orthorhombic titanium monosilicide (TiSi) (Pnma, no. 62), brittle cleavage parallel to the (011) crystallographic plane, FeB-type structure, axes b < c < a, cut between atomic planes 0.62 Å apart, with Si outermost on both sides by DFT (r2SCAN) (remark: r2SCAN probably overstates the clean faces' magnetism) => largest atomic magnetic moment (at a rigid opening of 1.9 Å) 0.40 μB, largest atomic magnetic moment (at a rigid opening of 2.6 Å) 0.49 μB, largest atomic magnetic moment (at a rigid opening of 3.6 Å) 0.49 μB, largest atomic magnetic moment (rigidly separated, far apart) 0.49 μB
gas-phase silylation Ni(tmeda)Cl2 + SiHCl3 → Ni(SiCl3)(tmeda)Cl + HCl, tmeda: tetramethylethylenediamine by PW6B95-D3(BJ)//ωB97X-D3(BJ) (remark: not checked against measurements; a ground state's spin is unsure) => reaction enthalpy at 298 K 86.2 kJ/mol
interstitial H defect in the near-interface region of an Al2O3/4H-SiC(0001) stack, 5.1 Å into the 4H-SiC from interface 2, the C face, (000-1), of 4H-SiC against Al2O3, bonded to 1 C + 1 Si at charge +1, bonded to 3 Si at charge -1 by DFT (r2SCAN) (remark: one site in one model; shallow levels aren't counted) => stable charge with the Fermi level at the VBM of 4H-SiC 1 e, stable charge with the Fermi level at the CBM of 4H-SiC -1 e
hydroxylated ZnO(10-10) surface of wurtzite with 3.0 terminal OH, 3.0 bridging OH and 3.0 H2O molecules per nm², surface O atom (bonded to Zn, and to Si of the adsorbate; accepting an H bond from O; 0.1 Å below the adsorbate-free surface's top heavy atom) beside the adsorbed product of the step O-H* + SiH(NMe2)3 → O-SiH(NMe2)2* + HNMe2, coverage 0.75 per nm² by r2SCAN ΔSCF on r2SCAN+rVV10 geometries (remark: its lab check passed, but had no case like this; the product may have lower forms) => core-level O 1s binding energy (from the vacuum level of the adsorbate-free surface, calibrated to one measured line) 535.16 eV, core-level O 1s binding-energy shift (relative to the substrate's own line) 0.21 eV, initial-state part of the O 1s shift (relative to the substrate's own line) -0.66 eV, final-state (screening) part of the O 1s shift (relative to the substrate's own line) 0.87 eV
inward diffusive transport of C at the mixed Ni–Si termination of NiSi(010), axes b < a < c, 1.7 C atoms/nm², from its most stable site up to 2.15 Å deep to that 2.15 to 4.3 Å deep by r2SCAN+rVV10 on rescaled rev-vdW-DF2 geometries (remark: not checked against measurements; a host atom moved far off its site; the saddle leads to a state with a displaced host atom) => overall barrier (without zero-point energy) 1.81 eV
Si(100)-(2×1), with one Cl on each dimer atom, etch step Cl(g) → Cl (on its neighbour Si), with the surface's C-Si (the named bond) parted (the first reaction of Cl• near the C-Si dimer bond of (*Si)2(*SiCl)CCl; C in place of the reacting Si atom), 1.18 nm² cell by r2SCAN+rVV10 (remark: its electronic state is in doubt) => length of the new Si-Cl bond in the product 2.04 Å
short-circuited Re(0001)/Hf0.5Zr0.5O2(001)/Re(0001) capacitor with a polar Pca2_1 film, 8 cation planes thick, ordered alloy, hcp Re strained to fit the film, abrupt single-domain model, polarization counted from cubic fluorite by self-consistent HSE06 on r2SCAN+rVV10 geometries (remark: the same calculation in HSE06 missed its lab check; the electrode is strained by up to 5.5%; a hybrid is unreliable in the metal) => electron barrier (interface that the polarization points away from) 1.98 eV, electron barrier (interface that the polarization points toward) 3.00 eV, hole barrier (interface that the polarization points away from) 3.81 eV, hole barrier (interface that the polarization points toward) 2.80 eV
an adlayer of CuCp on Al/Cu-terminated θ-CuAl2(101), 1.88 nm² cell by optB88-vdW//rev-vdW-DF2 (remark: not checked against measurements) => mean formation energy per adsorbate (0.5 per nm², against Cu(s), CH4(g) and H2(g)) 5.07 eV, mean formation energy per adsorbate (1.1 per nm², against Cu(s), CH4(g) and H2(g)) 5.08 eV, mean formation energy per adsorbate (2.7 per nm², against Cu(s), CH4(g) and H2(g)) 5.26 eV, mean formation energy per adsorbate (3.2 per nm², against Cu(s), CH4(g) and H2(g)) 5.36 eV, mean formation energy per adsorbate (4.3 per nm², against Cu(s), CH4(g) and H2(g)) 5.48 eV, mean formation energy per adsorbate (5.3 per nm², against Cu(s), CH4(g) and H2(g)) 6.03 eV
monoclinic zirconium oxide, Zr-site Ga, net spin 2 μB at charge +1 and 1 μB at charge 0, in a metastable form at charge 0 by DFT (r2SCAN) (remark: the same atoms are lower as another defect; the host also self-traps holes; from an extrapolated curve; such barriers missed their lab check, and real ones can be far lower) => classical capture barrier from the configuration-coordinate curves (hole capture at charge 0) 0.21 eV, Marcus capture barrier (hole capture at charge 0) 0.22 eV
Si at the coincidence interface of Rh(111) with TiN(001), substituting on the most open Rh site, one solute atom per 1.00 nm², matched at 16:11 surface cells, rotated by 4.3°, TiN strained by 2.4% and -0.8% by DFT (r2SCAN) (remark: not checked against measurements; an idealized interface, with no sites tried inside the TiN) => segregation energy from a substitutional site in bulk Rh (negative if bound) 0.00 eV
hydrogenated a-SiCN containing 21 atom % H (Si46N32C26H28 supercell), reaction Si-H + HCl → Si-Cl + H2 of one molecule with one Si-H bond, lowest found in a search over such bonds by PBE0-D3(BJ) on r2SCAN+rVV10 geometries (remark: the same calculation in r2SCAN+rVV10 missed its lab check on reaction energies; the glass is a bond-switching model; this glass's gap and easiest reactions may be those of defects) => reaction energy (from the free gas and the empty glass, with the by-product removed to the gas, negative if favourable) -1.18 eV
interstitial H defect in the near-interface region of an amorphous Al2O3/bixbyite In2O3(001) stack, 2.3 Å into the bixbyite In2O3 from interface 1, bonded to 1 O at charge +1, bonded to 2 In at charge -1 by TASK (remark: one site in one model; one charge is only metastable; its depth differs with its charge; the same calculation in HSE06 missed its lab check) => transition level above valence band of bixbyite In2O3 (+1/-1) 2.78 eV
anatase TiO2:Er,Ta (1 Er and 1 Ta at Ti sites, 16-formula-unit cell), lowest arrangement found, stress-free by DFT (PBEsol) (remark: the same calculation in r2SCAN+rVV10 missed its lab check; the rutile cell can't hold a distortion that may lower it; these methods wrongly put other TiO2 phases below rutile) => energy relative to the rutile phase -52.7 meV per formula unit
Mo(110)/m-HfO2(010)/Mo(110) MIM stack, Mo atom (bonded to 2 O at 2.16 to 2.27 Å and 9 Mo at 2.66 to 3.24 Å; bonded to the added O; in the electrode's outer plane) at interstitial O (1.5 Å outside the electrode's outer plane) in a stack by LAK ΔSCF on r2SCAN geometries (remark: atoms' shifts narrowly missed their lab check; one small model of the interface) => core-level Mo 3d binding-energy shift (relative to the same atom without the defect) 0.21 eV
the reaction SiH4* → SiH3* + H* on Si-terminated tetragonal MoSi2(112) precovered with 6.5 I per nm², 1.24 nm² cell by rev-vdW-DF2 (remark: this method missed its lab check on clean surfaces' barriers; the surface itself rearranges; the layer has a lower arrangement that the search missed) => activation barrier from the adsorbed reactant 1.20 eV
wet-etch reaction in which aqueous HF2⁻ breaks the Si-Si bond of silicon modeled as a SiH(SiH3)2-SiH3 cluster, 6 further explicit waters, etchant at 1 mol/L, associative path by B3LYP-D4/C-PCM (remark: this method missed its lab check; rough, as its top isn't a saddle) => Gibbs energy rise at 25 °C (between the two points that set ωB97M-V's barrier) 147.2 kJ/mol